Computed values

When AgYSeS (No. 156) (SL with (m, n) = (1, 1)) is calculated with r2SCAN, the average ε∞ is 6.658, the n_avg (long-wavelength limit, mean over directions) is 2.580 and the optical birefringence (extraordinary minus ordinary) is -0.007.
When AlCd2NaSe3S (No. 8) is calculated with r2SCAN, the average ε∞ is 5.113 and the n_avg (long-wavelength limit, mean over directions) is 2.261.
When ordered MgTe0.5Se0.5 (No. 123) is calculated with PBEsol (remark: doubtful), the average ε∞ is 7.816 and the n_avg (long-wavelength limit, mean over directions) is 2.796.
We ran PBEsol on Ag3ScAs2O8 (No. 12) (under uniaxial strain of +2% in the [010] direction) (remark: doubtful) and found that its average ε∞ is 4.773 and its n_avg (long-wavelength limit, mean over directions) is 2.185.
When tetragonal PbTiO3 (P4mm) (+2.25% shear strain between [001] and [100]) is calculated with LDA, the average ε∞ is 6.562 and the n_avg (long-wavelength limit, mean over directions) is 2.562. Experimentally, unstrained PbTiO3 (P4mm) has an electronic permittivity of 7 (300 K). Experimentally, unstrained PbTiO3 (tetragonal, P4mm) has a refractive index of 2.75 (at 589 nm).
When AgGeNO (No. 26) is calculated with r2SCAN, the average ε∞ is 5.029 and the n_avg (long-wavelength limit, mean over directions) is 2.243.
We ran PBEsol on SnBe2SiP4 (No. 82) (under biaxial strain of +1% in the (001) plane) (remark: doubtful) and found that its average ε∞ is 10.68 and its n_avg (long-wavelength limit, mean over directions) is 3.268.
We ran PBEsol on ZrMgNa2Se4 (No. 10) (under biaxial strain of +1% in the (010) plane) (remark: doubtful) and found that its average ε∞ is 8.165 and its n_avg (long-wavelength limit, mean over directions) is 2.857.
When GaAlIn2S4 (No. 8) is calculated with r2SCAN, the average ε∞ is 7.758 and the n_avg (long-wavelength limit, mean over directions) is 2.785.
We ran PBEsol on Cd2PbS3 (No. 44) and found that its average ε∞ is 6.580 and its n_avg (long-wavelength limit, mean over directions) is 2.565.
When CdCu2SiO4 (No. 12) is calculated with PBEsol (remark: doubtful), the average ε∞ is 5.790 and the n_avg (long-wavelength limit, mean over directions) is 2.406.
We ran r2SCAN on Ca2Br3F (No. 224) and found that its average ε∞ is 3.084, its n_avg (long-wavelength limit, mean over directions) is 1.756 and its optical birefringence (extraordinary minus ordinary) is 0.000.
We ran r2SCAN+D3(BJ)-ATM on SnO2 (tin(IV) oxide) (No. 154) and found that its average ε∞ is 3.595, its n_avg (long-wavelength limit, mean over directions) is 1.896 and its optical birefringence (extraordinary minus ordinary) is 0.038. Experimentally, SnO2 (cassiterite, P42/mnm) has a refractive index of 1.9968 (at 589 nm) and a size of the birefringence of 0.0973 (at 578 nm, 289 K). Experimentally, SnO2 (rutile, P42/mnm) has an electronic permittivity of 3.92 (low temperature).
When K2CaCl4 (C2/m) (+2% biaxial strain in the (010) plane, other dimensions held) is calculated with EV93, the average ε∞ is 2.381 and the n_avg (long-wavelength limit, mean over directions) is 1.543.
When ordered AgBr0.25Cl0.75 (No. 38) is calculated with PBEsol (remark: doubtful), the average ε∞ is 4.168 and the n_avg (long-wavelength limit, mean over directions) is 2.042.
When CdScCsCl6 (No. 149) is calculated with GAM, the average ε∞ is 2.688, the n_avg (long-wavelength limit, mean over directions) is 1.639 and the optical birefringence (extraordinary minus ordinary) is -0.105.
We ran GAM on RaBaSe2 (No. 59) (SL with (m, n) = (2, 2)) and found that its average ε∞ is 4.913 and its n_avg (long-wavelength limit, mean over directions) is 2.217.
When InAgCl3Br (No. 1) is calculated with r2SCAN+D3(BJ)-ATM, the average ε∞ is 2.989 and the n_avg (long-wavelength limit, mean over directions) is 1.729.
We ran r2SCAN+D4 on InTlNa2F6 (No. 146) (+3% shear, axes [0001] and [11-20]) and found that its average ε∞ is 2.358 and its n_avg (long-wavelength limit, mean over directions) is 1.536.
When GaInSb2O8 (No. 2) is calculated with r2SCAN, the average ε∞ is 4.138 and the n_avg (long-wavelength limit, mean over directions) is 2.034.
We ran HLE16 on SnZn4Te2Se3 (Cm) and found that its average ε∞ is 6.418 and its n_avg (long-wavelength limit, mean over directions) is 2.533.
We ran r2SCAN+D3(BJ)-ATM on Rb2NaInI4 (P2/m) (+1.5% biaxial strain in the (100) plane) and found that its average ε∞ is 3.377 and its n_avg (long-wavelength limit, mean over directions) is 1.838.
We ran PBEsol on ordered ZnS0.2Te0.8 (No. 82) (remark: doubtful) and found that its average ε∞ is 8.616 and its n_avg (long-wavelength limit, mean over directions) is 2.935.
When Li4HfPtO6 (C2) is calculated with AM05, the average ε∞ is 4.615 and the n_avg (long-wavelength limit, mean over directions) is 2.148.
We ran PBEsol on Hg2ZnMgS4 (No. 121) (remark: doubtful) and found that its average ε∞ is 7.299 and its n_avg (long-wavelength limit, mean over directions) is 2.702.
We ran PBEsol on CuLu3O6 (No. 2) (remark: doubtful) and found that its average ε∞ is 7.121 and its n_avg (long-wavelength limit, mean over directions) is 2.668.
We ran PBEsol on LaNaTe2 (No. 166) and found that its average ε∞ is 7.405 and its n_avg (long-wavelength limit, mean over directions) is 2.721.
We ran PBEsol on vacancy-ordered double perovskite rubidium hexachlorostannate(IV) (No. 225) (ε = +2% along [001], all other strain components zero) and found that its average ε∞ is 2.913, its n_avg (long-wavelength limit, mean over directions) is 1.707 and its optical birefringence (extraordinary minus ordinary) is -0.001. When unstrained Rb2SnCl6 (Fm-3m) is measured, the refractive index is 1.658 (at 589 nm).
We ran PBEsol on Zn4Cd2S2TeSe3 (No. 5) (remark: doubtful) and found that its average ε∞ is 7.529 and its n_avg (long-wavelength limit, mean over directions) is 2.744.
When Zn2PbSeTe2 (No. 8) (constrained to the PbCd2SeTe2 lattice) is calculated with PBEsol (remark: doubtful), the average ε∞ is 9.096 and the n_avg (long-wavelength limit, mean over directions) is 3.016.
When Pb4CdMgS2Se4 (No. 8) is calculated with PBEsol (remark: doubtful), the average ε∞ is 14.43 and the n_avg (long-wavelength limit, mean over directions) is 3.799.
We ran r2SCAN+D3(BJ) on Ruddlesden-Popper Zn2K3F7 (under biaxial strain of +2.4% in the (100) plane) and found that its average ε∞ is 2.144 and its n_avg (long-wavelength limit, mean over directions) is 1.464.